We ran r²SCAN on AgAu (space group P4/mmm) (3/3 superlattice) (remark: doubtful: the cells may differ in a second way, such as a distortion that only some of them made, so their differences needn't come from the stated change) and found that its ⟨d_NN⟩ is 2.845 Å, its lattice constant a is 3.428 Å, its unit-cell edge length c is 8.988 Å, its average distance d_avg from Au to the 8 nearest atoms is 2.852 Å and its average distance d_avg from Ag to the 8 nearest atoms is 2.847 Å.
We ran r²SCAN on YbPtPb2 (space group P4/mmm) and found that its ⟨d_NN⟩ is 3.200 Å and its average distance d_avg from Pb to the 12 nearest atoms is 3.202 Å.